Calculated properties

We ran PBEsol on 1L Al2SSe2 (α-In2Se3 prototype, bottom→top Se-Al-S-Al-Se) (relaxed from a polar start, fourfold metal below and sixfold above) (remark: not checked against measurements) and found that its VBM energy with the top-side vacuum level set to zero is -6.441 eV and its EC − E_vac,top is -4.894 eV.
We ran RPBE//r2SCAN+rVV10 on the reaction O-H* + Zr(MeCp)2Me(OMe) → O-Zr(MeCp)2Me* + MeOH (first ligand exchange) on hydroxylated ZrO2(-111) of the monoclinic phase, with 4.5 bridging OH groups per nm² (1.33 nm² cell) (remark: not checked against measurements) and found that its overall reaction energy ΔE (isolated reactants → isolated products) is 0.61 eV, its ΔE_rxn from separated reactants to products still adsorbed on the surface is 1.28 eV and its volatile by-product desorption energy is -0.67 eV.
When the tin-oxygen pair (Sn_Hf–O_i) in monoclinic HfO2 (P21/c) (charge -1, spin 1/2, about C1 symmetry, nucleus: O with 1 O at 2.04 Å and 3 Hf at 2.08 to 2.20 Å, 2.04 Å from the atom with the most spin) is calculated with r2SCAN on HSE06 geometries (remark: this charge is never the stable one; in a test radical the isotropic part was over 25% off the all-electron value), the a_iso(¹⁷O) is -70.0 MHz and the ¹⁷O anisotropic HFCC A_aniso (A∥ = A_iso + 2A_aniso) is -63.2 MHz.
We ran RPBE on r2SCAN+rVV10 geometries on a shorted PbZr0.5Ti0.5O3-based FeCAP (P4mm phase, (001) orientation) with Ni(001) electrodes (16 cation planes thick, ending in (Zr,Ti)O2 below and PbO above, ordered alloy, fcc Ni strained to fit the film, single domain, at the bottom electrode) (remark: the same calculation in r2SCAN+rVV10 missed its lab check; an interface reacted; carriers spilled into the film in r2SCAN+rVV10, so barriers and fields reflect a pinned band edge, not the interface; includes any change in the interface's bonding) and found that its change in the interfacial barrier EC − EF on ferroelectric switching (P away from minus toward the electrode) is 1.55 eV.
We ran LAK on r2SCAN geometries on an O atom (bonded to 3 In; 3.55 Å from the defect) at an O vacancy holding two H (charge +2; as one H on metal and a hydroxyl; the missing O was bonded to 3 In and 1 Ga; nearest metals Ga at 1.8 Å, In at 2.2 Å, In at 2.5 Å, In at 2.8 Å and In at 3.6 Å) in amorphous oxide with a metal composition of In:Ga:Zn = 10:1:1 (remark: such values missed their lab check; a learned potential made the glass; includes a lasting rearrangement of the glass) and found that its oxygen-17 quadrupolar coupling C_Q is 3.39 MHz.
We ran optB88-vdW//rev-vdW-DF2 on N2 adsorbed on Rh(111) precovered with 2.5 Me-amd per nm² (1.57 nm² cell, Me-amd: N,N'-dimethylacetamidinate) (remark: the same calculation in rev-vdW-DF2 missed its lab check on clean surfaces; the clean surface's cell may differ in width) and found that its E_ads − E_ads(clean surface), positive if weaker is -0.10 eV.
When polar orthorhombic (Pca21) HfO2 with Ca on 3.12% of the cation sites and Mo on 3.12% of the cation sites (stress-free, one quasi-random Hf30CaMoO64 cell) is calculated with r2SCAN+rVV10, the mean static relative permittivity at constant strain is 22.2, the static dielectric constant along the long a axis at fixed strain is 19.8, the εb at fixed strain (static) is 23.8 and the clamped static relative permittivity along the polar axis c is 23.0.
We ran ωB97M-V//r2SCAN+rVV10 on the reaction Ga(CH3)3(g) + H* → Ga(CH3)2* + CH4(g) (exchange with a surface group; the two bonds swap partners) at a surface Ge atom on H-covered Ge(110) (1.36 nm² cell) (remark: not checked against measurements) and found that its E_ads before reaction (negative = bound) is -0.45 eV, its reaction energy ΔE, separated reactants → separated products is -1.02 eV, its reaction energy to the adsorbed product state, referenced to the separated reactants, before desorption is -1.19 eV and its energy of desorption of the gaseous product is 0.17 eV.
When the fluorine-magnesium pair (F_O–Mg_Si) in α-quartz SiO2 (P3221) (in its lowest form at each charge) is calculated with DD-r2SCAN (remark: not checked against measurements), the relaxation volume ΔV_rel of the -1 charge state, Fermi energy at the valence band edge is 17.8 Å3, the relaxation volume in charge state -1 with the Fermi level at the conduction band minimum is -2.9 Å3, the sensitivity of the defect formation energy to biaxial tensile strain in the (001) plane, charge state -1, electron chemical potential at the VBM is -91 meV/%, the lowest slope of formation energy vs. tensile strain among defect orientations, uniaxial stress along [100], charge -1, Fermi level at the valence band maximum is -60 meV/% and the upper limit over orientations of the formation energy vs. tensile strain slope, uniaxial stress along [100], charge -1, Fermi energy at the valence band edge is -1 meV/%.
When the band of the Ge-H stretch of GeH2 bonded to C and Si (the lower in wavenumber of 2 such; one mode per cell) at the reacting site after the step GeH3CH3(g) → GeH2CH3* + H* (at the two atoms of one dimer (bare Si and bare Si)) on bare silicon (001) surface with a 2×1 reconstruction (2.4 nm² cell) is calculated with r2SCAN+rVV10 (remark: the product may have lower forms), the ω_harm is 2089 cm^-1, the anharmonicity-corrected wavenumber (Morse model) is 2009 cm^-1 and the ω_harm (D in place of H) is 1485 cm^-1.
When Nb on C's site in C (Fd-3m) (charge 0, spin 1/2, about D2d symmetry, nucleus: C with 4 C at 1.49 to 1.56 Å, 2.6 Å from the atom with the most spin, mean of 8 alike) is calculated with r2SCAN on HSE06 geometries (remark: in a test radical the isotropic part was over 25% off the all-electron value), the carbon-13 contact hyperfine coupling is 40.0 MHz and the dipolar part of the ¹³C hyperfine interaction, (A∥ − A_iso)/2 is 1.88 MHz.
When diffusion of titanium-site zirconium via titanium vacancies in Ti2CN (I41/amd) (an ordered alloy) is calculated with PBEsol on r2SCAN geometries (remark: not checked against measurements; activation energies built on it missed their lab check), the diffusion barrier along [100] is 4.79 eV, the upper-bound activation energy for migration in three dimensions is 5.09 eV and the maximum saddle-point energy of the dopant-moving jumps, with the lowest dopant–vacancy pair as zero is 4.31 eV.
When the reaction HCl(g) → Cl(surface) + 1/2 H2(g) on Cl/CoSi2(111) (Si-Co-Si trilayer termination) at 0.9 Cl nm⁻², from the clean surface (1.10 nm² cell) is calculated with r2SCAN+rVV10 (remark: not checked against measurements), the mean differential reaction energy over the range from zero to this coverage is -1.18 eV.
We ran r2SCAN+rVV10 on rescaled r2SCAN geometries on F trapped at a vacancy of Ta in TiTaN2 (I41/amd) (F next to 6 N and 2 Ta and 1 Ti, one Ti atom moved from its own site to a site of Ta, including the vacancy's formation, F taken from HF with release of H2, removed Ta referred to the pure element) (remark: not checked against measurements; the real crystal is probably full of vacancies, unlike this ideal one) and found that its solution energy without ZPE correction is 1.72 eV and its zero-point-corrected dissolution energy (zero-point term from r²SCAN) is 1.68 eV.
When cleavage through a sheet of In on Mo sites in the (100) plane of Mo (Im-3m) (2.52 In per nm² or 1 per 4 primitive cells of the plane, neutral cell, cut between atomic planes 1.58 Å apart) is calculated with RPBE on rescaled r2SCAN geometries (remark: not checked against measurements; may be of another magnetic state), the relaxed work of separation W_sep (both surfaces combined) is 4.79 J/m².
When gaseous AlO(OH) (name: hydroxooxoaluminium) is calculated with binary-encounter-Bethe (BEB) theory on Hartree-Fock orbitals with an ωB97M-V threshold (remark: this method missed its lab check), the total electron-impact ionization cross section at the peak is 6.43 Å².